First-principles data

MgPtH4 (Immm) by PBEsol → elastic-constant Debye temperature T_D 302.2 K
Hf₂CrN (#194) by r2SCAN (remark: not the ground state; without LO-TO splitting) → highest optical phonon frequency at Γ 491 cm^-1